Simulation summary

pyroxene-type FeGeO$_{3}$, (001) surface plane, 7.5 Å thick film by r2SCAN -> mean distance to the nearest neighbour 1.791 Å, distance between the film's outermost nuclei 6.372 Å, shortest distance between two atoms 1.698 Å
La$_{4}$CaN$_{4}$ (space group I4/m) by PBEsol -> calculated band gap 0.00 eV
SnAgPd$_{2}$ (space group Fm-3m) by PBEsol -> volume 16.3 Å³ per atom
AlPd$_{8}$Fe$_{2}$ (space group C2/m), (100) surface plane, 19.8 Å thick film by r2SCAN -> density of states within about 0.2 eV of the Fermi level 0.547 states/eV per atom, spin polarisation near the Fermi level -48.25 %, largest spin moment on one atom 3.560 μB
NbLuO$_{4}$ (space group I4$_{1}$/amd) by HSE06 -> density 6.497 g/cm³, mean distance to the nearest neighbour 1.900 Å, lattice constant a 7.165 Å, lattice constant c 6.608 Å, mean distance from Nb to its 4 nearest neighbours 1.831 Å
La8SnBi3Te4 (space group R-3m) by r2SCAN -> lattice constant a 9.319 Å, lattice constant c 22.73 Å
MgPb$_{4}$S$_{5}$ (space group I4) by r2SCAN -> mean electron mass 0.26 electron masses
InCaN (space group P4/nmm) by GAM -> density of states within about 0.4 eV of the Fermi level 0.149 states/eV per atom
AlB2-type MgB$_{2}$, Lu dopant on a Mg site, site fraction 1/24 by r2SCAN -> lattice constant a 3.075 Å, lattice constant c 3.525 Å, mean distance from the doped site to its 12 nearest neighbours 2.528 Å, change in volume per atom 0.876 %
TiZr$_{2}$Mg$_{2}$ (space group I4/mmm), (110) surface plane, 8.5 Å thick film by LDA -> calculated band gap 0.00 eV
CdSn4Te5 (space group I4/mmm), (100) surface, 8.8 Å film by PBEsol -> surface energy 0.29 J/m²
kononovite (MgNaSO$_{4}$F), neutral vacant S site, 32-atom supercell, referenced to the pure elements by r2SCAN -> defect formation energy 14.37 eV